Computed values

* amorphous In-Ga oxide (In:Ga = 1:5), O atom (bonded to 3 Ga at 1.80 to 1.98 Å), defect-free, quenched sample 2: r2SCAN meta-GGA (remark: such values missed their lab check; a learned potential made the glass) oxygen-17 quadrupolar coupling C_Q 4.67 MHz, quadrupole asymmetry parameter η 0.47
* amorphous InGaZnO4 of low density (5.24 g/cm³), O atom (bonded to 1 In, 1 Ga and 1 Zn; 3.72 Å from the defect) at interstitial H (charge -1; as H on metal; nearest metals Zn at 1.7 Å, Zn at 1.8 Å, Ga at 3.3 Å, In at 3.5 Å and In at 3.6 Å): r2SCAN meta-GGA (remark: such values missed their lab check; a learned potential made the glass; usually not the lowest form at this charge; includes a lasting rearrangement of the glass) oxygen-17 quadrupolar coupling C_Q 4.36 MHz, quadrupole asymmetry parameter η 0.74
* amorphous Ga₂O₃ (a-Ga₂O₃), O atom (bonded to 3 Ga; 3.18 Å from the defect) at an O vacancy holding one H (charge -1; as H on metal; the missing O was bonded to 3 Ga; nearest metals Ga at 1.3 Å, Ga at 1.6 Å, Ga at 2.6 Å, Ga at 3.5 Å and Ga at 3.5 Å): HSE06 on r2SCAN geometries (remark: such values missed their lab check; a learned potential made the glass; metals trap two of the electrons, and in HSE06 such forms are almost never as stable as charge +1; the sign means little, as η is near 1) oxygen-17 quadrupolar coupling C_Q 5.26 MHz
* a-InGaZnO (In:Ga:Zn = 2:1:2), O atom (bonded to 2 In and 1 Ga; to 2 In, 1 Ga and 1 Zn without the defect; 2.23 Å from the defect) at an O vacancy holding two H (charge 0; as two H on metals; the missing O was bonded to 2 In, 1 Ga and 1 Zn; nearest metals Zn at 1.9 Å, In at 2.2 Å, Ga at 2.3 Å, In at 2.6 Å and Zn at 3.1 Å): HSE06 on r2SCAN geometries (remark: such values missed their lab check; a learned potential made the glass; includes a lasting rearrangement of the glass) oxygen-17 quadrupolar coupling C_Q 5.23 MHz
* a-InGaZnO (In:Ga:Zn = 2:1:1), O atom (bonded to 2 In and 1 Zn; 3.90 Å from the defect) at an O vacancy (charge 0; the missing O was bonded to 2 In, 1 Ga and 1 Zn; nearest metals Ga at 1.7 Å, In at 2.0 Å, In at 2.2 Å, Zn at 2.2 Å and Zn at 3.1 Å): HSE06 on r2SCAN geometries (remark: such values missed their lab check; a learned potential made the glass; it may ionize in a larger cell) oxygen-17 quadrupolar coupling C_Q 5.60 MHz
* amorphous oxide of In and Zn in the atomic ratio 1:1, O atom (bonded to 3 In and 1 Zn; 3.13 Å from the defect) (the higher in coupling of 2 such) at an O vacancy (charge 0; the missing O was bonded to 2 In and 3 Zn; nearest metals Zn at 1.7 Å, In at 2.0 Å, Zn at 2.2 Å, Zn at 2.6 Å and In at 2.6 Å): HSE06 on r2SCAN geometries (remark: such values missed their lab check; a learned potential made the glass) oxygen-17 quadrupolar coupling C_Q -1.95 MHz
* amorphous oxide of In and Zn in the atomic ratio 1:3, O atom (bonded to 1 In and 3 Zn; to 2 In and 2 Zn without the defect; 2.40 Å from the defect) at an O vacancy holding one H (charge +1; as H on metal; the missing O was bonded to 1 In and 3 Zn; nearest metals In at 1.9 Å, Zn at 2.0 Å, Zn at 2.0 Å, Zn at 2.3 Å and Zn at 3.4 Å): r2SCAN meta-GGA (remark: such values missed their lab check; a learned potential made the glass; includes a lasting rearrangement of the glass) oxygen-17 quadrupolar coupling C_Q -1.29 MHz, quadrupole asymmetry parameter η 0.27
* amorphous oxide of In and Ga in the atomic ratio 3:1, O atom (bonded to 4 In; 3.89 Å from the defect) at an O vacancy (charge +2; the missing O was bonded to 3 In; nearest metals In at 2.3 Å, In at 2.4 Å, In at 2.5 Å, In at 2.8 Å and Ga at 3.7 Å): r2SCAN meta-GGA (remark: such values missed their lab check; a learned potential made the glass; the sign means little, as η is near 1) oxygen-17 quadrupolar coupling C_Q 2.03 MHz, quadrupole asymmetry parameter η 0.99
* amorphous oxide of Ga and Zn in the atomic ratio 2:1, O atom (bonded to 3 Ga; 2.64 Å from the defect) at an O vacancy (charge 0; the missing O was bonded to 3 Ga; nearest metals Ga at 1.4 Å, Ga at 1.6 Å, Ga at 2.3 Å, Ga at 3.4 Å and Zn at 3.4 Å): LAK on r2SCAN geometries (remark: such values missed their lab check; a learned potential made the glass) oxygen-17 quadrupolar coupling C_Q 4.68 MHz
* a-InGaZnO (In:Ga:Zn = 1:1:2), O atom (bonded to 2 In and 1 Zn at 1.92 to 2.12 Å), melt-quench model no. 2, without defects: r2SCAN with semicore states (remark: such values missed their lab check; a learned potential made the glass) oxygen-17 quadrupolar coupling C_Q 4.25 MHz
* a-InGaZnO (In:Ga:Zn = 10:1:1), O atom (bonded to 2 In and 1 Ga; 3.03 Å from the defect) at an O vacancy holding one H (charge -1; as H on metal; the missing O was bonded to 3 In and 1 Zn; nearest metals In at 1.7 Å, In at 2.0 Å, In at 2.3 Å, In at 3.5 Å and In at 3.9 Å): HSE06 on r2SCAN geometries (remark: such values missed their lab check; a learned potential made the glass; it may ionize in a larger cell; metals trap two of the electrons, and in HSE06 such forms are almost never as stable as charge +1) oxygen-17 quadrupolar coupling C_Q 4.52 MHz
* amorphous In-Ga-Zn oxide (In:Ga:Zn = 1:2:1), O atom (bonded to 3 Ga; 2.67 Å from the defect) at an O vacancy holding two H (charge +2; as one H on metal and a hydroxyl; the missing O was bonded to 1 In, 2 Ga and 1 Zn; nearest metals Zn at 1.8 Å, In at 2.0 Å, Ga at 2.4 Å, Ga at 2.8 Å and Ga at 3.2 Å): r2SCAN meta-GGA (remark: such values missed their lab check; a learned potential made the glass; includes a lasting rearrangement of the glass) oxygen-17 quadrupolar coupling C_Q 5.08 MHz, quadrupole asymmetry parameter η 0.20
* a-InGaZnO (In:Ga:Zn = 1:3:6), O atom (bonded to 2 In and 1 Ga; 3.92 Å from the defect) at an O vacancy (charge +2; the missing O was bonded to 1 In and 3 Zn; nearest metals Zn at 2.2 Å, In at 2.4 Å, Zn at 2.8 Å, Ga at 3.0 Å and Zn at 3.0 Å): r2SCAN meta-GGA (remark: such values missed their lab check; a learned potential made the glass) oxygen-17 quadrupolar coupling C_Q 4.39 MHz, quadrupole asymmetry parameter η 0.46
* a-InGaZnO (In:Ga:Zn = 3:1:1), O atom (bonded to 3 In and 1 Ga; 2.88 Å from the defect) at interstitial H (charge +1; as a hydroxyl; nearest metals In at 2.4 Å, In at 2.5 Å, In at 2.6 Å, Ga at 3.1 Å and In at 3.1 Å): HSE06 on r2SCAN geometries (remark: such values missed their lab check; a learned potential made the glass) oxygen-17 quadrupolar coupling C_Q -3.29 MHz
* amorphous In-Ga-Zn oxide (In:Ga:Zn = 3:1:2), O atom (bonded to 4 In at 2.15 to 2.27 Å), defect-free, quenched sample 3: r2SCAN with semicore states (remark: such values missed their lab check; a learned potential made the glass) oxygen-17 quadrupolar coupling C_Q 3.44 MHz
* a-InGaZnO (In:Ga:Zn = 4:2:3), O atom (bonded to 2 Ga and 2 Zn at 1.83 to 2.42 Å), melt-quench model no. 2, without defects: r2SCAN with semicore states (remark: such values missed their lab check; a learned potential made the glass) oxygen-17 quadrupolar coupling C_Q 2.22 MHz